Simulation summary

gaseous ReCl3⁻, sextet, anion of: rhenium trichloride
functional: ωB97X-D3(BJ)
remark: a ground state's spin is unsure; the ion may have a lower form
ZPVE: 0.070 eV

amorphous HfO2 surface with an OH density of 6.7 nm⁻², reaction [C2H5O]* + Hf(OtBu)4 → OtBu* + [C2H5O]Hf(OtBu)3 (Hf(OtBu)4 = tetrakis(tert-butoxo)hafnium) at a full inhibitor layer of ethanol (bound by EtOH + OH* → C2H5O* + H2O; 5.9 per nm²), 1.19 nm² cell, gas at 10 Pa
functional: transition-state theory on rev-vdW-DF2//r²SCAN+rVV10
remark: not checked against measurements; crowded by its periodic images; from a constrained structure, not a true saddle; in the adsorbed product the ligand only bridges to the surface; one patch of a glass that a learned potential made; the constraint may raise the top; the separated products may be too high; with estimated vibrations
log₁₀ of the net reaction rate per surface site (s⁻¹) at 150 °C, side reactions ignored: -34.7
log₁₀ of the net reaction rate per surface site (s⁻¹) at 250 °C, side reactions ignored: -29.6
log₁₀ of the net reaction rate per surface site (s⁻¹) at 350 °C, side reactions ignored: -26.2

initially bare Si0.5Ge0.5(100), with buckled dimers (p(2×2)), after adsorbing 8.2 F per nm², 1.23 nm² cell
functional: r²SCAN+rVV10
remark: a rebuilt layer, which a real surface needn't reach; one random arrangement of the alloy; this method missed its lab check on level shifts
surface-modification-induced change in vacuum level relative to the electrostatic potential at the slab center: 0.86 eV

organosilicate glass (SiCOH) with one methyl group to three Si (modelled as Si30C10O55H30), reaction Si-CH3 + NH3 → Si-NH2 + CH4 of one molecule with one Si-CH3 bond, at one 1.84 Å bond picked for a low transition state, with the attacked Si bonded to 3 O and 1 C, and the leaving C to 3 H and 1 Si at angles of 107°, 113° and 114° to the bond, before the molecule comes
functional: r²SCAN+rVV10
remark: the glass is a bond-switching model
QTAIM charge of the attacked Si center: 3.15 e
Bader charge of the leaving carbon: -0.79 e

free-standing ZrO2 slab (parent phase: tetragonal P42/nmc, orientation: (101), cation layers: 5), indexed on a 3.6 × 3.6 × 5.2 Å cell, with 2 H2O taken up on each face per 45 Å² cell
functional: r²SCAN+rVV10
remark: not checked against measurements
mean cation–anion bond length in cation layer 1 (numbered from the surface, average of the two faces): 2.130 Å
mean cation–anion bond length in cation layer 2 (numbered from the surface, average of the two faces): 2.144 Å
mean cation–anion bond length in cation layer 3 (numbered from the surface, average of the two faces): 2.148 Å

a shorted capacitor of wurtzite GaN (0001) between Nb-ended NbN(111) electrodes, 8 cation planes thick, rock-salt NbN strained to fit the film, single domain
functional: HSE06 band edges on the r²SCAN+rVV10 line-up
remark: this method missed its lab check; an interface reacted; a band edge is near the Fermi level in r2SCAN+rVV10, so carriers may spill into the film; in GaN, electron barriers came out too high and hole barriers too low
n-type Schottky barrier with polarisation pointing away from the interface: 1.02 eV
electron barrier height for polarization directed toward the interface: 0.56 eV
Schottky barrier for holes Φ_Bp (P away from the contact): 2.25 eV
hole SBH at the interface on the head side of the polarization vector: 2.72 eV

a-SiO2 (4.1 OH/nm²), band of the bend of OH bonded to Si (the 2nd highest in wavenumber of 3 such; one mode per cell) at the reacting site before the step O-H* + SiH3(NiPr2) → O-SiH3* + HNiPr2, 1.5 nm² cell
functional: PBEsol
remark: not checked against measurements; one small patch, and a learned potential made the glass; rough, from few k-points
IR intensity per cell summed over both in-plane directions: 25 km/mol

A15 Nb3Bi, r2SCAN structure
functional: HSE06 + Boltzmann transport with a constant relaxation time
remark: the same calculation in r2SCAN missed its lab check on Hall coefficients for a constant mean free path; the mean Hall coefficient's sign depends on the scattering that is assumed
normal Hall coefficient at 295 K (low field, negative for n-type conduction): -3.42 ×10⁻¹⁰ m³/C

cubic yttria (Ia-3), Mn atom occupying an Y lattice site, Wyckoff 8a site, 6-fold coordinated by O, mean neighbour distance 2.28 Å
functional: DD-RSH-CAM
remark: this charge state isn't settled
d_NN(Mn–O) at q = -1: 2.30 Å
Δr(Mn) from the lattice site, q = -1: 0.00 Å
d_NN(Mn–O) at q = -2: 2.21 Å
Δr(Mn) from the lattice site, q = -2: 0.24 Å

gaseous InCl2(NHtBu), name: (tert-butylamido)dichloroindium
functional: ωB97M-V//ωB97X-D3(BJ)
remark: not checked against measurements
vertical ionisation energy (VIE): 9.03 eV
VEA: 0.32 eV
adiabatic EA: 1.76 eV
vertical detachment energy of the anion: 2.98 eV

V_O complex with 2 N replacing 2 neighboring O, near the a-Al2O3/a-InGaZnO4 interface, 0.2 Å into the amorphous InGaZnO4 from interface 1
functional: TASK
remark: one site in one model; shallow levels aren't counted; includes a wider rearrangement of the stack
q(E_F = E_VBM), a-InGaZnO4: 4 e
stable charge state at the CBM of amorphous InGaZnO4: 0.00 e

clean AlN(10-10) surface, O atom (bonded to Mo, and to Al of the surface) of intact adsorbed MoO2Cl2, coverage 1.08 per nm²
functional: r²SCAN+rVV10
remark: partly dissociated, with a bond stretched by over 18%; at best metastable, as a reacted form is lower
interatomic distance between bonded O and Mo atoms: 1.78 Å
O–Al bond length to the surface: 1.84 Å
height above the topmost non-hydrogen atom of the adsorbate-free surface: 1.6 Å

Ti substituting for Al at the (112)[1-10] symmetric tilt grain boundary in θ-CuAl2, one solute atom per 0.83 nm²
functional: RPBE
remark: not checked against measurements
E_seg at the most stable segregation site, relative to a substitutional site in bulk CuAl2 (negative if bound): -0.43 eV

amorphous Al2O3 surface with an OH density of 7.2 nm⁻², reaction [C5H7O2]* + Mo(CO)6 → [C5H7O2]Mo(CO)5* + CO at a full inhibitor layer of acetylacetone (enol) (bound by Hacac + OH* → C5H7O2* + H2O; 3.6 per nm²), less one molecule per cell,, 1.11 nm² cell, gas at 10 Pa
functional: transition-state theory on rev-vdW-DF2//r²SCAN+rVV10
remark: not checked against measurements; one patch of a glass that a learned potential made; the slab has a lower form; with estimated vibrations
E_a(from adsorbed state, 250 °C) in the Arrhenius rate law: 1.23 eV
lg(k/s⁻¹) for the reaction starting from the adsorbed state, 250 °C: 1.5
log k_b (base 10, backward reaction, s⁻¹) at 250 °C: 8.1
log10 of the reaction probability per impingement at T = 250 °C: -12.4

a-InGaZnO (In:Ga:Zn = 2:2:1), O atom (bonded to 2 In and 1 Ga; 3.59 Å from the defect) at interstitial H (charge +1; as a hydroxyl; nearest metals Ga at 2.3 Å, Ga at 2.3 Å, Zn at 2.4 Å, Zn at 2.5 Å and In at 2.6 Å)
functional: LAK on r²SCAN geometries
remark: such values missed their lab check; a learned potential made the glass; includes a lasting rearrangement of the glass
¹⁷O quadrupole coupling constant (C_Q): 4.47 MHz

a-InGaZnO4, O atom (bonded to 2 In, 1 Ga and 1 Zn; 3.98 Å from the defect) at interstitial H (charge -1; as H on metal; nearest metals In at 1.8 Å, In at 1.8 Å, Ga at 2.7 Å, Ga at 3.1 Å and In at 3.2 Å)
functional: r²SCAN
remark: not checked against measurements; a learned potential made the glass; usually not the lowest form at this charge; without the cell's charged background, about 0.2 eV higher per unit of positive charge; with the core hole its sign may differ
initial-state O 1s core-level shift (CLS) from the mean O binding energy in the defect-free film: 0.02 eV
O 1s binding energy shift without final-state effects, relative to the same atom in the absence of the defect: -0.02 eV

oxygen-deficient brookite TiO2 with 1 O vacancy and 2 Ti-site Lu per 8 f.u., lowest arrangement found, stress-free
functional: r²SCAN+rVV10
remark: this method missed its lab check; the brookite cell is partly reconstructed; these methods wrongly put other TiO2 phases below rutile; the brookite cell's phonons weren't tested
total energy with respect to the rutile phase: -133.5 meV per formula unit

4-layer stack of MoSi2N4 in AbBcBbA BcCaCcB AbBcBbA BcCaCcB stacking, sites lettered from the bottom, anions in capitals
functional: LDA
remark: not checked against measurements
V_2 − V_1 (mean electrostatic potential at each layer's atoms, layers numbered from the bottom): 133.5 mV
V_3 − V_2 (mean electrostatic potential at each layer's atoms, layers numbered from the bottom): -129.5 mV
V_4 − V_3 (mean electrostatic potential at each layer's atoms, layers numbered from the bottom): 127.8 mV

monoclinic (P21/c) ZrO2 with Y on 6.25% and Si on 3.12% of cation sites and compensating vacancies on 1.56% of O sites, stress-free, one quasi-random Zr29Y2SiO63 cell
functional: r²SCAN+rVV10
effective coordination number (ECN) of Y: 6.5
mean bond length around Y: 2.251 Å
effective coordination number (ECN) of Zr: 6.5
mean bond length around Zr: 2.133 Å
effective coordination number (ECN) of Si: 4.0
mean bond length around Si: 1.674 Å

Mo(110) + 0.9 F nm⁻² (terrace), etch step *MoO + *F → MoOF(g) (the Mo is an adatom, and takes F from the terrace), 1.12 nm² cell
functional: r²SCAN+rVV10
Bader charge on the reacting F atom in the transition state: -0.77 e

F⁻-induced Hf–O bond scission in the HfO2 model cluster Hf(OH)3-OHf(OH)3 in water, 1 further explicit water, etchant at 1 mol/L, a path on which the metal first binds the new group
functional: ωB97M-V/SMD//B3LYP-D4
remark: this method missed its lab check; includes the metal's uptake of water; the metal may hold too few waters; with so few waters the separated reactants lie too high, so the etchant seems too reactive; forms with a further bridge, which can be much lower, were left out
electronic energy of the exit-channel complex relative to the separated-reactant asymptote: -111.4 kJ mol⁻¹

the third intermediate in the aqueous oxidation of the Ge-Si bond of Ge(OSiH3)3-SiH3 (a cluster model of SiGe under its native oxide) by HO2⁻, 3 further explicit waters, etchant at 1 mol/L, multistep oxidation; at this point: with the bond broken and nothing in its place
functional: B3LYP-D4/C-PCM
Ge-Si bond distance (bond to the leaving group): 3.926 Å

clean (0001) surface of hexagonal La2O3, Cl atom (in ClMoO2; bonded to Mo) of the adsorbed product of the step MoO2Cl2 → MoO2Cl* + Cl*, coverage 0.83 per nm²
functional: HSE06 ΔSCF on r²SCAN+rVV10 geometries
remark: not checked against measurements; the product may have lower forms; a little less sure, as it converged slowly
Cl 2p3/2 CLS vs. Mo-bonded Cl in gas-phase MoO2Cl2: -3.85 eV

interstitial H in amorphous Ga-Zn oxide (Ga:Zn = 1:1), 162-atom sample no. 6
functional: r²SCAN + transition-state theory
remark: a learned potential made the glass; the activation energy is too high, to judge by measurements
log10 of the defect diffusion coefficient in cm²/s at 100 °C, with the Fermi level at the CBM and trapping at charge -1: -17.0
log10 of the defect diffusion coefficient in cm²/s at 200 °C, with the Fermi level at the CBM and trapping at charge -1: -13.8
log10 of the defect diffusion coefficient in cm²/s at 300 °C, with the Fermi level at the CBM and trapping at charge -1: -11.8
log10 of the defect diffusion coefficient in cm²/s at 400 °C, with the Fermi level at the CBM and trapping at charge -1: -10.3

a-InGaZnO (In:Ga:Zn = 3:1:2), In atom (bonded to 5 O at 2.07 to 2.16 Å), defect-free, quenched sample 2
functional: LAK on r²SCAN geometries
remark: such values missed their lab check, which had only other elements; a learned potential made the glass
¹¹⁵In quadrupolar coupling constant C_Q: -165 MHz

uncovered, distorted (100) face of TaN in its cubic phase, B atom (in B2H6; bonded to 3 H, and to N and Ta of the surface) of reacted B2H6 (rearranged), coverage 0.65 per nm²
functional: r²SCAN ΔSCF on r²SCAN+rVV10 geometries
remark: its lab check passed, but had no case like this; the thin slab distorts; the surface is metastable, as it has a lower form; the slab is probably too thin, so it may be 0.4 eV off; other products may be lower
E_B(B 1s) (E_F = 0, calibrated to one experimental line): 190.73 eV

gas-phase reaction W(CO)5(NCMe) → W(CO)5 + MeCN, NCMe: acetonitrile
functional: a collision-limit estimate on PBE0-D3(BJ)
remark: not checked against measurements
maximum possible log10 k∞ at 200 °C, k∞ in s⁻¹: 1.7
maximum possible log10 k∞ at 300 °C, k∞ in s⁻¹: 4.6
maximum possible log10 k∞ at 400 °C, k∞ in s⁻¹: 6.7

the gas-phase dissociative ionization e⁻ + HNsBu2 → CH3CH2CHNHCH(CH3)CH2CH3⁺ + CH3 + 2 e⁻, parent molecule: di-sec-butylamine
functional: B2GP-PLYP-D3(BJ)//ωB97X-D3(BJ)
remark: this method's mean absolute error is over its lab check's limit
thermodynamic energy threshold E_thr at 0 K: 8.21 eV

gas-phase reaction GeH3(SiH3) → GeH2 + SiH4
functional: transition-state theory on ωB97M(2)//PBE0-D3(BJ)
remark: not checked against measurements; the saddle lies below the separated products
log10 of the HPL rate constant k∞ in s⁻¹ at 200 °C: -4.0
log10 of the HPL rate constant k∞ in s⁻¹ at 300 °C: -0.9
log10 of the HPL rate constant k∞ in s⁻¹ at 400 °C: 1.3

clean Cu(111), C atom (bonded to 2 H and O, and to Cu of the surface) of intact adsorbed HCHO, coverage 1.14 per nm²
functional: RPBE ΔSCF on r²SCAN+rVV10 geometries
remark: not checked against measurements
ΔBE(C 1s) vs. C bonded to 2 H and O in HCHO(g) (adsorbate-free surface work function added): -5.58 eV

substitutional Ti at a lattice site 3.9 Å below the stepped Ru(10-15) surface
functional: rev-vdW-DF2
vertical offset of Ti above the highest atoms of the clean substrate: -3.85 Å
off-center displacement of Ti: 0.04 Å
Ti–Ru NN distance: 2.65 Å
QTAIM charge of Ti: 1.29 e
Δr_max (host atoms): 0.05 Å

a-InGaZnO (In:Ga:Zn = 4:2:3), O atom (bonded to 2 In and 2 Zn at 1.94 to 2.22 Å), defect-free, quenched sample 3
functional: r²SCAN with semicore states
remark: such values missed their lab check; a learned potential made the glass
¹⁷O quadrupole coupling constant (C_Q): -1.59 MHz